DFT results

* CuZn2InSe4 in No. 121: r²SCAN shear modulus 27 GPa, E-modulus 70 GPa
* Pr7Nb8VO32 in C2: r²SCAN ρ_calc 5.97 g/cm^3